Computed values

Ba(BF₄)₂ (space group No. 166)
functional: DFT (r2SCAN)
nearest neighbours (B–F): 1.38 Å
nearest neighbours (Ba–F): 2.72 Å

Zr₄Ta₂Ga₃C₃ (space group No. 15)
functional: DFT (r2SCAN)
nearest neighbours (Ta–C): 2.16 Å
nearest neighbours (Zr–C): 2.31 Å
nearest neighbours (Ga–Ga): 2.80 Å

La₃YSb₃ (space group No. 5)
functional: r2SCAN+rVV10
nearest neighbours (Y–Sb): 3.08 Å
nearest neighbours (La–Sb): 3.19 Å

Cr₂Pt₉Ga (space group No. 123)
functional: DFT (r2SCAN)
nearest neighbours (Cr–Pt): 2.74 Å
nearest neighbours (Pt–Pt): 2.75 Å
nearest neighbours (Pt–Ga): 2.76 Å

Pt₃Si₂ (space group No. 63)
functional: DFT (r2SCAN)
nearest neighbours (Pt–Si): 2.45 Å

Li₂AgCuF₆ (space group No. 14)
functional: r2SCAN+U
nearest neighbours (Cu–F): 1.91 Å
nearest neighbours (Li–F): 1.91 Å
nearest neighbours (Ag–F): 2.09 Å

Rb₃Sc₂F₉ (space group No. 167)
functional: DFT (r2SCAN)
nearest neighbours (Sc–F): 1.94 Å
nearest neighbours (Rb–F): 2.97 Å

Sr₂PtZn (space group No. 11)
functional: DFT (r2SCAN)
nearest neighbours (Pt–Zn): 2.57 Å
nearest neighbours (Sr–Zn): 3.17 Å

Ti₂PdPt (space group No. 65)
functional: DFT (r2SCAN)
nearest neighbours (Ti–Pd): 2.78 Å
nearest neighbours (Ti–Pt): 2.78 Å

Ca₂IrAu (space group No. 123)
functional: DFT (r2SCAN)
nearest neighbours (Ca–Ir): 2.94 Å
nearest neighbours (Ca–Au): 3.13 Å

C₄H₃FN₂O₂ (space group No. 14)
functional: r2SCAN+rVV10
nearest neighbours (H–N): 1.03 Å
nearest neighbours (C–H): 1.08 Å
nearest neighbours (C–O): 1.23 Å
nearest neighbours (C–F): 1.34 Å

Nb2Ni3Se8 (space group Pbam)
functional: DFT (r2SCAN)
nearest neighbours (Ni–Se): 2.32 Å
nearest neighbours (Nb–Se): 2.54 Å